formula; space group; system; functional; calculated bandgap energy [eV]; measured
N4Si2Ti; P-3m1; -; hybrid DFT (HSE06); 1.60; -
Mo3Ta2Te10; C2/m; -; hybrid DFT (HSE06); 0.00; -
As2Ba3CdMgSe2; R3m; -; DD-RSH-CAM with spin-orbit coupling; 1.92; -
Ba3GaN3; P63/m; -; hybrid DFT (HSE06); 1.18; -
CaMg4O5; R-3m; -; hybrid DFT (HSE06); 6.03; -
F5KSb; P1; -; DD-RSH-CAM with spin-orbit coupling; 8.00; -
HfMgN2; I41/amd; start: r²SCAN; GW (G₀W₀@r2SCAN); 1.94; -
K3ScAs2; Ibam; -; hybrid DFT (HSE06); 1.54; -
HfO8Zr3; I-42m; -; G0W0 with spin-orbit coupling; 6.23; -
Rb4Y2CdHfO8; Cmce; -; hybrid DFT (HSE06); 4.41; -
As3BiO6; Pnma; -; hybrid DFT (HSE06); 4.37; -
bixbyite In2O3; Ia-3; -; DFT (r2SCAN); 1.66; band gap = 2.8 eV (cubic)
PS; P21/c; -; r2SCAN+rVV10; 2.47; -
La4Pd2ThTe8; I-4; -; G0W0 with spin-orbit coupling; 1.47; -
N2ScY; Pna21; -; hybrid DFT (HSE06); 1.74; -
PReRu; Pnma; -; DFT (r2SCAN); 0.00; -